{"formula": "orthorhombic Hf4Ga3Al", "sg": "Pmm2", "xc": "r2SCAN", "ħω_p (intraband, unscreened) [eV]": 4.25, "lowest principal unscreened plasma frequency [eV]": 3.14, "lowest plasmon energy [eV]": 15.42, "LSPR quality factor −ε′/ε″ (λ = 633 nm)": 0.03, "total solar absorptance of an opaque surface [%]": 48, "visible light transmittance of a 10 nm film [%]": 37}